We ran r²SCAN+rVV10 on CsCdAs (100) (P4/nmm) (6.9 Å film) and found that its calculated energy gap is 0.61 eV. We ran r2SCAN on a neutral Hf vacancy in Hf3S5Te (P31m) (54-atom cell) (remark: doubtful: the cell, or its vacuum, may be too small for this result) and found that its M<sub>tot</sub> per cell is 1.901 μB and its highest spin magnetic moment among all atomic sites is 0.744 μB.